DFT results

Within DFT-r2SCAN, SrRhPdSnSb (P4/nmm, no. 129) is found to have a ⟨V_Bader⟩(Sr) of 19.0 Å³, a ⟨V_Bader⟩(Rh) of 24.2 Å³, a ⟨V_Bader⟩(Pd) of 21.7 Å³, a ⟨V_Bader⟩(Sn) of 22.6 Å³ and a ⟨V_Bader⟩(Sb) of 25.8 Å³.
Within r²SCAN + SOC, Cs2RbCdH5 (I4/mcm, no. 140) is found to have a valence-band spin splitting of 0.00 meV, a VB spin-splitting coefficient α of 0.00 eV Å, a spin splitting of the conduction band of 0.00 meV and a k-linear conduction-band spin-splitting coefficient of 0.00 eV Å.